r2SCAN+D3(BJ)-ATM gives the neutral point defect Te_S (next to 3 Hf) in Hf2ZrS4Te2 (space group P-3m1) (36-atom cell) a density of states within about 0.4 eV of the Fermi energy of 0.213 states/eV per atom. revTPSS predicts that MoOI4 (space group P1) has a density of states within about 0.4 eV of the Fermi energy of 0.553 states/eV per atom. r2SCAN+SOC gives the point defect Ta_Sc in LaSc2Ga2 (space group I4/mmm) (1 in 10) a density of states within about 0.4 eV of the Fermi energy of 0.886 states/eV per atom. WC predicts that N substituting for O (site 3 of 3) in KBa3Nb4O12 (space group P4/mmm) (1 in 24) has a density of states within about 0.4 eV of the Fermi energy of 0.204 states/eV per atom. vdW-DF2 gives the point defect Ga_Al in purple plague (gold dialuminide) (space group Fm-3m) (1 in 16) a density of states within about 0.4 eV of the Fermi energy of 0.289 states/eV per atom. r²SCAN predicts that Ga substituting for Fe in tetragonal Fe2B (space group I4/mcm) (1 in 16) has a density of states within about 0.4 eV of the Fermi energy of 0.462 states/eV per atom, a spin polarization near EF of -44.66 %, a total spin magnetic moment of the cell of 33.63 μB and a largest local spin magnetic moment μ_spin of 2.547 μB. GGA-PBEsol predicts that D022 niobium trialuminide has a density of states within about 0.4 eV of the Fermi energy of 0.180 states/eV per atom. rMS-RPBEl predicts that the point defect Ga_Si in Zr2TaSiC4 (space group P3m1) (1 in 4) has a density of states within about 0.4 eV of the Fermi energy of 0.289 states/eV per atom. GGA-PBEsol gives a neutral Si-on-C antisite in Zr4SiC2 (space group P21/m) (28-atom cell) a density of states within about 0.4 eV of the Fermi energy of 0.479 states/eV per atom. GGA-PBEsol predicts that a neutral N interstitial in VNi2Al3 (space group P4/mmm) (24-atom cell) has a density of states within about 0.4 eV of the Fermi energy of 0.502 states/eV per atom. r²SCAN predicts that Hf3AuGa3 (space group C2/m) has a density of states within about 0.4 eV of the Fermi energy of 0.494 states/eV per atom. r²SCAN predicts that the point defect Li_Al in theta-Al2Cu (space group I4/mcm) (25% Li) has a density of states within about 0.4 eV of the Fermi energy of 0.270 states/eV per atom. r²SCAN gives the neutral point defect In_i in Ca2RhIn3 (space group P6_3/mmc) (36-atom cell) a density of states within about 0.4 eV of the Fermi energy of 0.408 states/eV per atom. optB88-vdW gives Si4C3Ge (space group Pmn21) a density of states within about 0.4 eV of the Fermi energy of 0.122 states/eV per atom. r2SCAN+SOC gives a neutral Nb-on-W antisite (site 2 of 2) in NbW2MoSe8 (space group Cm) (24-atom cell) a density of states within about 0.4 eV of the Fermi energy of 0.408 states/eV per atom. optB88-vdW predicts that the point defect Cl_Se in famatinite-type Cu3AsSe4 (1 in 16) has a density of states within about 0.4 eV of the Fermi energy of 0.421 states/eV per atom. HSE03 gives Ti3Ta2NbRu6 (space group I4/mmm) a density of states within about 0.4 eV of the Fermi energy of 0.809 states/eV per atom. BLYP gives In4GaAlN3As3 (space group Cm) a density of states within about 0.4 eV of the Fermi energy of 0.175 states/eV per atom. r2SCAN+SOC gives PtAgF6 (space group P-31c) a density of states within about 0.4 eV of the Fermi energy of 0.699 states/eV per atom. r2SCAN+D3(BJ)-ATM predicts that In3N2P (space group Cmc21) has a density of states within about 0.4 eV of the Fermi energy of 0.050 states/eV per atom. TM predicts that the point defect Se_O in infinite-layer CaCuO2 (1 in 16) has a density of states within about 0.4 eV of the Fermi energy of 0.208 states/eV per atom. LDA gives Mg substituting for Ca (next to 8 Au, 4 Bi and 2 Ca) in Ca2Au3Bi (space group P6/mmm) (25% Mg) (remark: doubtful) a density of states within about 0.4 eV of the Fermi energy of 0.344 states/eV per atom. r²SCAN gives Cd substituting for Ir in L10 VIr (space group P4/mmm) (1 in 16) a density of states within about 0.4 eV of the Fermi energy of 0.883 states/eV per atom. r2SCAN+rVV10+SOC predicts that the point defect Ga_Al (site 6 of 6) in PtNiCu2Al6 (space group P3m1) (1 in 24) (remark: doubtful) has a density of states within about 0.4 eV of the Fermi energy of 0.185 states/eV per atom. mBEEF gives the neutral point defect Vac_Mg (12-fold site) in Ba2Mg17 (space group R-3m) (38-atom cell) a density of states within about 0.4 eV of the Fermi energy of 0.504 states/eV per atom. GGA-PBEsol predicts that the neutral point defect Vac_Ni (site 2 of 3) in PdNi3N (space group C2/m) (30-atom cell) has a density of states within about 0.4 eV of the Fermi energy of 1.199 states/eV per atom. r2SCAN+D3(BJ)-ATM predicts that Ba2CuO3 (space group Immm) has a density of states within about 0.4 eV of the Fermi energy of 0.125 states/eV per atom. GGA-PBEsol predicts that Zr2Ru12Si7 (space group P-6) has a density of states within about 0.4 eV of the Fermi energy of 0.800 states/eV per atom. r²SCAN predicts that a neutral Si-on-Cu antisite in ScRhCuSi2 (space group I-4m2) (25-atom cell) has a density of states within about 0.4 eV of the Fermi energy of 0.468 states/eV per atom. HISS gives the point defect Cu_Co in NbRuCo4 (space group F-43m) (1 in 16) (remark: doubtful: the cells may be in different spin or electronic states, so their differences needn't come from the stated change) a density of states within about 0.4 eV of the Fermi energy of 0.331 states/eV per atom, a spin polarization near EF of -33.73 %, a total spin magnetic moment of the cell of 33.4 μB and a largest local spin magnetic moment μ_spin of 2.192 μB. r²SCAN predicts that Zn substituting for Cu in UAuCu4 (space group F-43m) (6.25% Zn) (remark: not the ground state) has a density of states within about 0.4 eV of the Fermi energy of 0.721 states/eV per atom, a spin polarization near EF of 39.04 %, a total spin magnetic moment of the cell of 9.365 μB and a largest local spin magnetic moment μ_spin of 2.148 μB. r²SCAN predicts that the point defect O_N (site 2 of 2) in ordered Ba0.5Ca0.5N2 (space group C2) (1 in 16) has a density of states within about 0.4 eV of the Fermi energy of 0.478 states/eV per atom.